DFT results

Within DFT (r2SCAN), Sr₂MnPt₇P₃ (space group #119) is found to have a nearest neighbours (Pt–P) of 2.35 Å, a nearest neighbours (Mn–Pt) of 2.80 Å, a nearest neighbours (Pt–Pt) of 2.80 Å and a nearest neighbours (Sr–P) of 3.08 Å.
Within r2SCAN+rVV10, Ba₄AsPI₂ (space group #10) is found to have an energy of formation of -1.73 eV per atom.
Within r2SCAN+U+rVV10, Tl₄MnI₇ (space group #11) is found to have a net moment of 0.42 μB per atom.
AmCu₂ (space group #191) was studied in DFT (r2SCAN), where its resistivity times mean free path along worst axis equals 25.3 ×10⁻¹⁶ Ω m².